First-principles data

[r2SCAN] CsEu2F7 (C2/m), 151Eu Mössbauer parameters: Eu IS vs. EuF3 = 2.1 mm/s